Computed values

1. InP (indium monophosphide), vacancy–nitrogen complex (V_P–N_P), in the q = -1 charge state: DFT-r2SCAN Bader charge of one P atom 5.2 Å from the defect center -0.83 e, Bader charge of one P atom 5.3 Å from the defect center -0.82 e, Bader charge of one P atom 5.4 Å from the defect center -0.84 e, mean Bader charge per atom for 2 P atoms lying 5.6 Å from the defect center -0.83 e, Bader charge of one P atom 6.2 Å from the defect center -0.83 e, Bader charge of one In atom 6.2 Å from the defect center 0.81 e
2. GaP (gallium monophosphide), silicon–magnesium complex (Si_Ga–Mg_Ga), charge 0, atom: P with 1 Si at 2.24 Å, 2 Ga at 2.37 Å and 1 Mg at 2.50 Å, 2.2 Å from the defect: DFT-r2SCAN ground-state q_Bader(P) -1.30 e, P Bader charge variation ΔQ with respect to the perfect lattice -0.50 e